{"compound": "Mn2Co3Al", "space_group": "Cmmm, No. 65", "system": "(100) face, 7.9 Å film", "method": "HISS", "total magnetic moment per atom [Bohr magnetons per atom]": 2.03}
{"compound": "CsRbIrClBr5", "space_group": "Imm2, No. 44", "method": "HSE12", "total magnetic moment per atom [Bohr magnetons per atom]": 0.11}
{"compound": "BaVS3 (barium vanadium sulfide)", "space_group": "Cmc2_1, No. 36", "method": "AM05", "total magnetic moment per atom [Bohr magnetons per atom]": 0.10}
{"compound": "Ba2LaRuO6", "space_group": "Fm-3m, No. 225", "method": "HSE06", "remark": "not the ground state", "total magnetic moment per atom [Bohr magnetons per atom]": 0.30}
{"compound": "TiZrSeO5", "space_group": "Pm, No. 6", "method": "EV93", "total magnetic moment per atom [Bohr magnetons per atom]": 0.01}
{"compound": "BaVNiAs2", "space_group": "I-4m2, No. 119", "system": "(100) face, 5.9 Å film", "method": "PBEsol", "total magnetic moment per atom [Bohr magnetons per atom]": 0.22}
{"compound": "Nb2CrFeRu2", "space_group": "C2/m, No. 12", "method": "PBEsol", "total magnetic moment per atom [Bohr magnetons per atom]": 0.17}
{"compound": "Pb2TaRuO6", "space_group": "R-3", "system": "(11-20) surface, 5.6 Å film", "method": "r2SCAN+rVV10", "total magnetic moment per atom [Bohr magnetons per atom]": 0.10}
{"compound": "MgCr5TeSe7", "space_group": "R3m, No. 160", "method": "PBEsol", "total magnetic moment per atom [Bohr magnetons per atom]": 1.14}
{"compound": "Pt3Ni", "space_group": "R-3m, No. 166", "system": "(11-20) face, 5.4 Å film", "method": "HSE06", "total magnetic moment per atom [Bohr magnetons per atom]": 0.67}
{"compound": "B2 NiMn", "method": "r2SCAN", "total magnetic moment per atom [Bohr magnetons per atom]": 2.39}
{"compound": "VPdTe4", "space_group": "Cm, No. 8", "system": "freestanding sheet, 1 layer", "method": "rVV10", "total magnetic moment per atom [Bohr magnetons per atom]": 0.15}
{"compound": "FeRhNi2", "space_group": "I4/mmm, No. 139", "method": "r2SCAN", "total magnetic moment per atom [Bohr magnetons per atom]": 1.38}
{"compound": "RbMnP", "space_group": "P4/nmm, No. 129", "system": "(101) face, 14.5 Å film", "method": "HSE12s", "total magnetic moment per atom [Bohr magnetons per atom]": 1.50}
{"compound": "RuIr2Co", "space_group": "I4/mmm, No. 139", "method": "PBEsol", "remark": "doubtful: the cells may be in different spin or electronic states, so their differences needn't come from the stated change", "total magnetic moment per atom [Bohr magnetons per atom]": 0.10}
{"compound": "Hf5Fe4Al", "space_group": "P4/mmm, No. 123", "system": "(110) face, 8.8 Å film", "method": "PBEsol", "total magnetic moment per atom [Bohr magnetons per atom]": 0.07}